Simulation summary

Crystal & Case & Method & Remark & ⁷¹Ga quadrupolar coupling constant C_Q [MHz] \\
\hline
amorphous InGaZnO4 (cooled at 270 K/ps) & Ga atom (bonded to 4 O; 2.54 Å from the defect) at interstitial H (charge -1; as a hydroxyl; nearest metals Ga at 2.5 Å, Zn at 2.6 Å, Zn at 2.7 Å, In at 2.7 Å and Zn at 2.8 Å) & HSE06 on r²SCAN geometries & such values missed their lab check; a learned potential made the glass; it may ionize in a larger cell; metals trap two of the electrons, and in HSE06 such forms are almost never as stable as charge +1; includes a lasting rearrangement of the glass & 22.8 \\